First-principles data

When MgHg3Zn2S6 (space group No. 156) is calculated with DFT (PBE), the Debye characteristic temperature from elastic data is 217.6 K.

When Pt3Zn3Sn2 (space group No. 25) (+2% biaxial strain in the (010) plane, other dimensions held) is calculated with DFT (PBEsol), the avg. NN distance rNN is 2.658 angstrom, the minimum distance from Sn to its nearest neighbors is 2.807 angstrom and the longest Sn bond length in the first coordination shell is 3.321 angstrom.

Experimentally, BN (F-43m) has a band gap of 6.36 eV (cubic, indirect). We ran HSE03 on c-BN and found that its computed E_gap is 5.54 eV.

When Sn4SiGeP8 (space group No. 6) is calculated with r2SCAN meta-GGA, the computed E_gap is 0.00 eV.

When YSc3InN5 (space group No. 8) is calculated with DFT (PBEsol), the minimum distance from N to its nearest neighbors is 2.179 angstrom and the longest N bond length in the first coordination shell is 2.435 angstrom.

We ran DFT (PBE) on GaAlAs2 (space group P3m1) (at 2 GPa) and found that its cell volume per atom is 23.0 Å3/atom.

When Hf3VCN3 (space group Amm2) is calculated with DFT-LDA, the electronic DOS in a window of about ±0.2 eV centered on the Fermi energy is 0.431 states/eV per atom, the spin polarization near the Fermi level is 3.15 % and the maximum atom-resolved spin moment is 0.185 μB.

When HfPt2Se6 (space group No. 164) (+1% uniaxial strain along [1-100]) is calculated with PBE+D3(BJ), the average transverse strain is -0.305 %.

We ran PET-OMAD-S (machine-learned potential) on Ba3Ca (space group Pm-3m) and found that its cell volume per atom is 53.9 Å3/atom.

When TaNbN2 (space group P-6) (+0.75% shear strain between [11-20] and [1-100]) is calculated with DFT (PBEsol), the computed E_gap is 0.00 eV.

We ran PBE+U on Mn4InO8 (space group P63mc) and found that its net spin moment is 1.15 Bohr magnetons per atom.

When Hf6TaCo3C8 (space group No. 191) is calculated with DFT (PBE), the a-axis lattice constant is 8.195 angstrom and the cell parameter along the c axis is 3.383 angstrom.